Co1 Nb1 Pd1 [Imm2, orthorhombic] | DFT (PBEsol) (remark: doubtful: the cell and its end members may not have kept one structure) | NbPd<sub>2</sub>–NbCo<sub>2</sub> mixing energy (Immm endmembers as reference): 57.16 meV per atom